Calculated properties

Compound  Symmetry  Functional  Remark  Energy of formation [eV per atom]
Sc2CuAl intermetallic  P4/mmm, #123  GGA-PBEsol  -  -0.37
gold indium antimonide Au4In2Sb  R-3m, #166  OFR2  doubtful: it includes the strain energy of another functional's geometry  -0.08
quaternary Heusler MnRhCoSn  F-43m, #216  DFT-LDA  doubtful: it includes the strain energy of another functional's geometry  -0.10
YZrHCl  R3m, #160  GGA-PBEsol  -  -0.79
cadmium mercury telluride CdHg2Te3  I-4m2, #119  r²SCAN  -  -0.32
Ag2In2Sn intermetallic  P4/mbm, #127  HSE  doubtful: it includes the strain energy of another functional's geometry  0.06
TiPdAu2  Pmmn  TM  doubtful: it includes the strain energy of another functional's geometry  -0.45
Li2CaI4  C2/m  GGA-PBEsol  -  -1.55
Na3Ba3AsSb2  P-62m, #189  PET-OMat-S (machine-learned potential)  -  -0.84
Pt2Cu5  C2/c  PET-OMat-S (machine-learned potential)  -  -0.11
yttrium cobalt germanide YCo2Ge2  I4/mmm, #139  r2SCAN+rVV10  -  -0.58
Al2AsBi  I-42d  rev-vdW-DF2  doubtful: it includes the strain energy of another functional's geometry  -0.18
Ta3WMo2 intermetallic  P4/mmm, #123  SevenNet-0 (machine-learned potential)  -  -0.26
neodymium iridium silicide NdIrSi3  I4mm, #107  r²SCAN  doubtful: it includes the strain energy of another functional's geometry  -0.88
K2SrZn2Se3S  Cm, #8  HSE  -  -1.33
AlInGa2P3Sb  Pm  r²SCAN  -  -0.41